Al1 Ga2 O6 Sc1 (space group P4/mmm) / MACE-MPA-0 (machine-learned potential) / volume per atom 12.1 Å3/atom
CsCl-type osmium monosilicide, +3% [110]/[001] shear strain / DFT (PBEsol) / frequency of the lowest Γ-point optical mode (negative values denote imaginary frequencies) 211.3 cm^-1
wurtzite CdSe (space group P63mc), +2% uniaxial strain along [0001] / DFT (PBEsol) / frequency of the lowest Γ-point optical mode (negative values denote imaginary frequencies) 32.14 cm^-1
ordered ZnS$_{0.5}$Se$_{0.5}$ (space group R3m) / DFT (PBEsol) / computed E$_{g}$^dir 1.415 eV
S3 Se1 W1 Zr1 (space group P3m1), at p = 4 GPa / PW91 / DOS within ~0.2 eV of E$_{F}$ 0.277 states/eV per atom
BaSrZrTiO6 (space group Pmm2), -1.6% uniaxial strain along [001] / DFT (PBEsol) / cell length a 4.079 Å / lattice parameter b 5.735 Å / c lattice constant 5.628 Å / density 5.802 g/cm^3 / avg. NN distance r$_{NN}$ 2.149 Å / distance from oxygen to the closest atom in its first coordination shell 1.949 Å
Al1 Cu4 Ti3 (space group Im$\bar{3}$m) / MACE-MPA-0 (machine-learned potential) (remark: without LO-TO splitting) / ω$_{max}$(Γ) 261 cm^-1
Cu3 Fe1 Sb2 (space group P4mm) / MACE-MPA-0 (machine-learned potential) / frequency of the lowest Γ-point optical mode (negative values denote imaginary frequencies) 71.92 cm^-1
K2AgVTe4 (space group Fddd) / DFT (PBEsol) / orientationally averaged effective hole mass (harmonic average) 0.754 m_e
Cd6Hg2MgZnTe10 (space group Pm), +2% biaxial strain in the (001) plane / PBE+D4 / computed E$_{g}$^dir 0.206 eV
In4SbAs3 (space group P-43m) / PET-MAD-S 1.6+D3(BJ) (machine-learned potential) / ΔH$_{f}$ -0.31 eV per atom
Li2CdTa2O7 (space group I4/mmm) / r2SCAN meta-GGA (remark: doubtful) / orientationally averaged effective hole mass (harmonic average) 1.952 m_e